When thermal ALD of TiSi2 from TiI4 with successive SiCl4 and H2 doses, on the (021) face (a < c < b) of C49-TiSi2 terminated by Si (doses: 10 Pa for 2 s then 100 Pa for 10 s then 100 Pa for 10 s, with 5 s purges) is calculated with a mean-field microkinetic model on RPBE//rev-vdW-DF2 (worse than guessing on published processes) (remark: this model missed its lab check; etching; that may be false, as this functional puts deposition too far uphill; etching may be this functional's error), the net areal density of Si atoms added per cycle at 400 °C is -0.30 atoms/nm² and the net areal density of Ti atoms added per cycle at 400 °C is -0.15 atoms/nm².